{"compound": "HfWO4", "space_group": "Cmmm", "method": "GGA-PBE", "formation energy [eV atom⁻¹]": -2.51}
{"compound": "AlRuN", "space_group": "P4/nmm", "method": "r²SCAN", "remark": "doubtful: it includes the strain energy of another functional's geometry", "formation energy [eV atom⁻¹]": 0.27}
{"compound": "Hf2PbSrO6", "space_group": "P4/mmm", "method": "TPSS", "remark": "doubtful: it includes the strain energy of another functional's geometry", "formation energy [eV atom⁻¹]": -3.01}
{"compound": "TaScO4", "space_group": "P-4m2", "method": "SevenNet-l3i5+D3(BJ) (machine-learned potential)", "formation energy [eV atom⁻¹]": -3.09}
{"compound": "Ga2InScO6", "space_group": "R3", "method": "GGA-PBE", "remark": "doubtful: it includes the strain energy of another functional's geometry", "formation energy [eV atom⁻¹]": -2.10}
{"compound": "ordered W0.75Mo0.25", "space_group": "R-3m", "method": "MACE-MPA-0 (machine-learned potential)", "formation energy [eV atom⁻¹]": 0.00}
{"compound": "GeTiO4", "space_group": "P-4m2", "method": "GGA-PBE", "remark": "doubtful: it includes the strain energy of another functional's geometry", "formation energy [eV atom⁻¹]": -2.09}
{"compound": "HgCsSb", "space_group": "P63/mmc", "method": "GGA-PBEsol", "formation energy [eV atom⁻¹]": -0.40}